DFT results

rhombohedral Sc3GaO6 (space group R3), -3% isotropic strain within the (11-20) plane
functional: r2SCAN
remark: doubtful
hole mass (harmonic mean over directions): 1.324 m_e

rhombohedral GaAl4P5 (space group R3m), biaxially strained by +3% in the (0001) plane, cell otherwise fixed
functional: PBEsol
hole mass (harmonic mean over directions): 0.305 m_e
energy relative to the unstrained cell: 22.68 meV/atom
mean in-plane stress, positive in tension: 5.630 GPa

monoclinic lithium metathiogermanate (Li2GeS3) (space group Cc)
functional: LDA
remark: doubtful
hole mass (harmonic mean over directions): 0.767 m_e

rhombohedral Mg5Zn3SSe7 (space group R3m)
functional: PBEsol
hole mass (harmonic mean over directions): 0.406 m_e